crystal; space group; theory; shear modulus (Hill average) [GPa]; Young's modulus (Hill average) [GPa]; highest zone-centre vibration of the computed cell [cm⁻¹]; Poisson's ratio (Hill average); longitudinal speed of sound in a polycrystal [km/s]; transverse speed of sound in a polycrystal [km/s]
CdZn3S3Te; Imm2; PET-OMat-S (machine-learned potential); 24.14; 63.20; 288.7; 0.309; 4.346; 2.284